First-principles data

Q: What does PBEsol give for RhCo3 [Imm2]?
A: The lowest optical phonon frequency at Γ (imaginary shown as negative) is 145.7 cm-1.